DFT results

Formula & Space group & Method & Remark & Average DOS within approximately ±0.4 eV of the Fermi level [states/eV per atom] \\
\hline
PtGa4 & Ccce & DFT-r2SCAN & doubtful & 0.370 \\